Simulation summary

- pristine W(110) compared with an amorphous Si₃N₄ surface carrying 4.3 NH₂ and 4.3 NH groups per nm², initial uptake of Mo(C6H6)2 after the inhibitor bis(dimethylamino)dimethylsilane (100 Pa; a full layer wherever it stays), partial pressure of the precursor: 10 Pa: transition-state theory on r²SCAN+rVV10 (no better than guessing on published processes) (remark: this method missed its lab check on sticking probabilities; first steps on ideal surfaces, not a film's selectivity; one patch of a glass that a learned potential made; the limits are for a further step that takes 1 s or no time; the slab has a lower form; this approach missed its lab check on selectivity; uptake on Si3N4 may be too low; uptake on W(110) is rough) lower bound on log10 of the ratio of uptake rates, W(110) to Si₃N₄, at 150 °C 9.4, lower bound on log10 of the ratio of uptake rates, W(110) to Si₃N₄, at 250 °C 7.7, lower bound on log10 of the ratio of uptake rates, W(110) to Si₃N₄, at 350 °C 6.5, upper end of the range of log10(rate on W(110) / rate on Si₃N₄) for uptake at 150 °C 13.1, upper end of the range of log10(rate on W(110) / rate on Si₃N₄) for uptake at 250 °C 10.5, upper end of the range of log10(rate on W(110) / rate on Si₃N₄) for uptake at 350 °C 8.8